Formula & Space group & System & Functional & Density of states N(E) averaged over approximately E$_{F}$ ± 0.4 eV [states/eV per atom] \\
\hline
hexagonal Y$_{3}$InO & No. 194 & $\mathrm{La_{Y}}$ defect, 16.7% La & GGA-PBEsol & 0.823 \\
Ca2Ni4ZnP3 & P-4m2 & - & OFR2 & 0.537 \\